Calculated properties

formula; system; method; result
the second transition state in the aqueous cleavage of the Hf-O bond of Hf(OH)3-OY(OH)2(H2O) (a cluster model of doped or mixed HfO2) by HF with H3O⁺; "3 further explicit waters, etchant at 1 mol/L, its parts already together, a path on which the metal first binds the new group; at this point: H transfer"; ωB97M-V/SMD//B3LYP-D4; "Hf-O Wiberg bond order (bond to the leaving group) 0.30; intrinsic atomic orbital charge on the central Hf 1.76 e; intrinsic atomic orbital charge on the leaving O -0.71 e"
the fourth transition state in the aqueous cleavage of the Hf-O bond of HfF3-OSi(OH)3 (a cluster model of a silicate of Hf) by HF2⁻; "3 further explicit waters, etchant at 1 mol/L, a path on which the metal first binds the new group; at this point: Hf-O breaks"; ωB97M-V/SMD//B3LYP-D4; "Hf-O Wiberg bond order (bond to the leaving group) 0.14; intrinsic atomic orbital charge on the central Hf 1.88 e; intrinsic atomic orbital charge on the leaving O -0.87 e"
the transition state in the aqueous cleavage of the Hf-O bond of Hf(OH)3-OTi(OH)3 (a cluster model of doped or mixed HfO2) by acid hydrolysis with H3O⁺; "3 further explicit waters, etchant at 1 mol/L, hydrolysis; at this point: Hf-O breaks"; ωB97M-V/SMD//B3LYP-D4; Hf-O Wiberg bond order (bond to the leaving group) 0.12
transition state 1 in the aqueous-phase Hf–O scission of the HfO2 model cluster Hf(OH)3-OHf(OH)3 by HF; "2 further explicit waters, etchant at 1 mol/L, a path on which the metal first binds the new group; at this point: Hf-F forms and H transfer"; ωB97M-V/SMD//B3LYP-D4; "Hf-O Wiberg bond order (bond to the leaving group) 0.52; intrinsic atomic orbital charge on the central Hf 1.82 e; intrinsic atomic orbital charge on the leaving O -0.81 e; Hf-F Wiberg bond order (forming bond) 0.05"